Simulation summary

| formula | system | functional | remark | smallest-magnitude ¹¹B A-tensor principal component [MHz] | intermediate-magnitude principal value of the ¹¹B hyperfine tensor [MHz] | ¹¹B principal hyperfine component A_zz (largest in magnitude) [MHz] | core contribution to A_iso(¹¹B) [MHz] |
|---|---|---|---|---|---|---|---|
| h-BN | H-O pair (H_{i}–O_{N}), at the measured lattice, charge +1, spin 1/2, about Cs symmetry, nucleus: B with 3 N at 1.44 to 1.46 Å, 2.98 Å from the atom with the most spin, mean of 2 alike | DFT-HSE06 | in a test radical the isotropic part was over 25% off the all-electron value | -2.97 | -5.16 | -6.11 | 0.27 |